Interstitial F in wurtzite InN (P63mc) was studied in r²SCAN, where its shortest F–In bond length, q = -1 equals 2.24 Å.
iron atom replacing molybdenum in a free-standing 2H-MoS₂ monolayer was studied in HSE (remark: such values missed their lab check), where its charge-state transition level (0/-) referenced to the VBM equals 1.18 eV, its charge-state transition level (0/-) under the CBM equals 1.04 eV, its (0/-1) transition level referenced to vacuum equals -5.20 eV, its charge-state transition level (-/2-) referenced to the VBM equals 2.39 eV, its charge-state transition level (-/2-) under the CBM equals -0.17 eV and its (-1/-2) transition level referenced to vacuum equals -3.99 eV.
Within RPBE//rev-vdW-DF2, the surface reaction CHNH₂(a) → NH₂(a) + CH(a) on Si-terminated MnP-structured RhSi(011) (axes b < a < c) is found to have a forward barrier E_a,fwd, referenced to the adsorbed reactant of 0.99 eV.
Within r2SCAN+rVV10, the reaction [C2F3O2]* + Mo(CO)6 → [C2F3O2]Mo(CO)5* + CO at a full inhibitor layer of CF3COOH (bound by CF3COOH + OH* → C2O2F3* + H2O; 3.6 per nm²) on a-Al₂O₃ slab with 7.2 surface OH per nm² (A = 1.11 nm² per cell) (remark: not checked against measurements; one patch of a glass that a learned potential made; the separated products may be too high; the slab has a lower form) is found to have an overall reaction energy, separated reactants to separated products of 0.67 eV.
A C atom (in CH3In; bonded to 3 H and In) of reacted InMe3 (split into CH3In (on Si) and 2 × CH3 (on Si)) on unpassivated silicon (100) in the p(2×2) tilted-dimer structure (surface coverage 0.85 nm⁻²) was studied in r2SCAN ΔSCF on r2SCAN+rVV10 geometries (remark: its lab check passed, but had no case like this; other products may be lower), where its C 1s XPS peak position on a binding-energy scale zeroed at the adsorbate-free surface's vacuum level and calibrated with one measured line equals 288.58 eV.
Ge on N's site in wurtzite AlN (P63mc) (charge 0, spin 1/2, about C1 symmetry, nucleus: Al with 3 N at 1.87 to 1.89 Å and 1 Ge at 2.24 Å, 2.24 Å from the atom with the most spin) was studied in PBEsol on HSE06 geometries, where its aluminum-27 nuclear quadrupole coupling eQV_zz/h equals 1.77 MHz and its Voronoi spin population of the atom equals 0.020 electrons.
Within scalar-relativistic r2SCAN, an isolated pair of neutral Ar and I atoms (lowest electronic state found) is found to have an E(next) − E(lowest) for the electron configurations found at R = 0.35 Å of 0.50 eV, an E(next) − E(lowest) for the electron configurations found at R = 0.4 Å of 0.36 eV, an E(next) − E(lowest) for the electron configurations found at R = 0.45 Å of 0.53 eV, an E(next) − E(lowest) for the electron configurations found at R = 0.6 Å of 0.34 eV, an E(next) − E(lowest) for the electron configurations found at R = 0.8 Å of 0.25 eV and an E(next) − E(lowest) for the electron configurations found at R = 0.9 Å of 0.51 eV.
Within GGA-PBEsol, a 6-atom Al cluster on α-cristobalite SiO₂(101) at 4.9 F nm⁻² (most stable configuration found, no reaction with the surface) (remark: the same calculation in r2SCAN+rVV10 missed its lab check; rests on an intact structure that is metastable against reacting with the surface) is found to have a binding energy per atom relative to isolated adatoms (positive = bound) of 2.07 eV, a single-atom removal energy, referenced to an isolated adatom on the surface of 3.31 eV, a formation energy per atom relative to the bulk metal of 1.58 eV, an E_b = (E_slab + n E_atom − E_cluster/slab)/n of 2.23 eV, a ΔE of fission into supported clusters of size 4 and 2 of 4.43 eV and a ΔE of fission into supported clusters of size 3 and 3 of 4.15 eV.
An O atom (neighbours Zn at 1.99 Å (which has 4 O), Zn at 2.01 Å (4 O), Zn at 2.11 Å (4 O), In at 2.18 Å (6 O)) in amorphous In-Ga-Zn oxide (In:Ga:Zn = 1:1:4) (defect-free, quenched sample 4, 1 eV broadening, energy scale calibrated to ZnO's measured peak) was studied in LAK with a full core hole on r2SCAN geometries (remark: not checked against measurements; a learned potential made the glass), where its O K-edge XANES peak height (absolute cross section, peak 1 of 3) equals 1.10 Mb, its O K-edge XAS intensity at the top of peak 2 of 3 (as a cross section) equals 0.72 Mb and its O K-edge NEXAFS cross section at the 3rd of 3 maxima equals 0.39 Mb.
Within HSE06 on r2SCAN geometries, a Zn atom (bonded to 4 O; 2.99 Å from the defect) at an O vacancy (charge +2; the missing O was bonded to 1 In and 2 Ga; nearest metals Ga at 1.7 Å, Ga at 2.1 Å, In at 2.8 Å, Zn at 3.0 Å and Ga at 3.4 Å) in amorphous oxide with a metal composition of In:Ga:Zn = 1:4:1 (remark: such values missed their lab check; a learned potential made the glass; the sign means little, as η is near 1) is found to have a ⁶⁷Zn NMR quadrupolar coupling parameter C_Q of -24.7 MHz.
the first TS of the aqueous Ge(OH)₂F-OGe(OH)₃ + H₃PO₄ reaction (Ge-O bond breaking, cluster model of GeO₂) (3 further explicit waters, etchant at 1 mol/L, associative path; at this point: Ge-O forms) was studied in ωB97M-V/SMD//B3LYP-D4, where its WBI(Ge–O_leaving) equals 0.78, its IAO atomic charge at the Ge centre equals 1.84 e, its IAO charge q(O) of the leaving atom equals -0.93 e and its Wiberg bond order of the Ge–O bond being formed equals 0.08.
An In atom (bonded to 5 O at 2.04 to 2.26 Å) in amorphous oxide with a metal composition of In:Ga:Zn = 3:1:2 (melt-quench model no. 6, without defects) was studied in HSE06 on r2SCAN geometries (remark: such values missed their lab check, which had only other elements; a learned potential made the glass), where its ¹¹⁵In NMR quadrupolar coupling parameter C_Q equals 172 MHz.
Within r2SCAN+rVV10, orthorhombic antipolar Hf₀.₅Zr₀.₅O₂ (space group No. 61, Pbca) containing magnesium on 3.12% of its cation sites and charge-balancing oxygen vacancies on 1.56% of its O sites (lattice-matched to the polar phase's (111) plane under +2% biaxial strain, own minimum-energy orientation, cation disorder from a single Zr₁₆Hf₁₅MgO₆₃ SQS) (remark: not checked against measurements) is found to have an energy relative to the polar orthorhombic Pca2_1 film of -1.2 meV per formula unit.
Within ωB97M-V//ωB97X-D3(BJ), the gas-phase dissociation SiMe2Br2⁻ → SiMe2Br + Br⁻ (remark: not checked against measurements) is found to have a D(0 K) of 1.17 eV.
Within ωB97X-D3(BJ), gaseous TaO⁻ (triplet, anion of: tantalum monoxide) is found to have an energy of zero-point vibrations of 0.059 eV and a harmonic vibrational wavenumber of 952 1/cm.
Within rev-vdW-DF2, loss of one Br atom from adsorbed AlH₃Br to the surface, forming AlH₃* and Br*, on Al-terminated Al₃Ta(110) (remark: this method missed its lab check) is found to have a forward barrier E_a,fwd, referenced to the adsorbed reactant of 0.12 eV.
the gas-phase dissociative ionization e⁻ + HfF2(NMe2) → HfF2 + NMe2⁺ + 2 e⁻ was studied in ωB97M-V//ωB97X-D3(BJ) (remark: not checked against measurements; the spin-orbit correction may lower a closed shell slightly too much; a ground state's spin is unsure; the ion is taken intact, though it has a lower isomer), where its thermochemical threshold at 0 K equals 12.62 eV.
the V_O+H complex in a-GaZnO with Ga:Zn = 5:1 (N = 5 sites, environment 2 Ga + 1 Zn, mean) was studied in HSE (remark: a learned potential made the glass; not checked against measurements; leaves out levels buried in the valence band), where its filled Kohn-Sham defect level relative to the conduction band minimum, charge -1 equals -2.03 eV.
an isolated pair of neutral N and Tl atoms (lowest electronic state found, relative to the separate atoms) was studied in scalar-relativistic PBE0 (remark: not checked against measurements; lacks spin-orbit coupling, which matters here), where its V(r = 1.4 Å) equals 7.966 eV, its V(r = 1.5 Å) equals 4.282 eV, its V(r = 1.6 Å) equals 2.130 eV, its V(r = 1.8 Å) equals -0.418 eV and its V(r = 2 Å) equals -1.312 eV.
the (112̄0) 180° domain wall in wurtzite BeO (armchair domain wall between opposite polarities, +4% biaxial strain transverse to the polar axis) was studied in GGA-PBEsol (remark: not checked against measurements), where its domain wall energy density equals 210 mJ/m², its domain-wall migration barrier per unit area equals 229.1 mJ/m² and its change in polarization across the domain wall equals 225.5 μC cm⁻².
F atom loss from gaseous SiFCl₂Br to form SiCl₂Br was studied in r2SCAN-D4//ωB97X-D3(BJ) (remark: not checked against measurements), where its ΔE_diss(0 K) equals 6.36 eV.
Within a mean-field microkinetic model on rev-vdW-DF2 (worse than guessing on published processes), thermal ALD of RuAl on Al-terminated RuAl(100) from Ru(dmbd)(CO)3, then Al(CH3)2Cl, then H2 (doses: 10 Pa for 2 s then 100 Pa for 10 s then 100 Pa for 10 s, with 5 s purges, dmbd: 2,3-dimethylbutadiene) (remark: this model missed its lab check; growth from the precursor alone may be false; the model has no sink for the precursor's carbon, so any that stays limits growth; self-limited growth, off the film's composition, with solid C favoured) is found to have a net Al GPC at 400 °C of 0.71 atoms/nm² and a net Ru GPC at 400 °C of 0.28 atoms/nm².
Within r2SCAN+rVV10//rev-vdW-DF2, the cyclo[CCCH₂CH₂CHCHCH₂CH] surface species on rhodium (211) (remark: the same calculation in rev-vdW-DF2 missed its lab check; the slab's lower magnetic state isn't used) is found to have an E_f (vs. CH₄(g), H₂(g)) of 6.93 eV.
Within HSE, wz-AlN:Sr,Si with 8.33% Sr and 8.33% Si as percentages of all cation sites (unstressed single-domain crystal, disorder represented by a single Al₄₀Sr₄Si₄N₄₈ quasirandom cell) (remark: not checked against measurements) is found to have a C11 of 336 GPa, a C12 of 127 GPa, a C13 of 110 GPa, a C33 of 336 GPa and a C44 of 100 GPa.